First-principles data

Be3PbS3Se (Pmm2, No. 25) by PBEsol -> lowest zone-centre optic mode frequency (negative when imaginary) 37.91 cm-1
tantalum vanadium oxide (TaVO5) (Pmc21, No. 26), (001) biaxial strain, ε = +4.5% by LDA -> calculated band gap 1.34 eV
Zn3Ga2Se6 (R3), +2% biaxial strain in the (10-10) plane, other dimensions held by PBEsol -> energy difference ΔE with respect to the unstrained lattice 5.731 meV/atom, mean in-plane stress σ_∥ (positive = tensile) 2.048 GPa
yttrium scandium selenide (YScSe) (P4/nmm, No. 129), in the YScTe lattice by HSE03 -> electronic density of states near the Fermi level (within about 0.2 eV) 0.728 states/eV per atom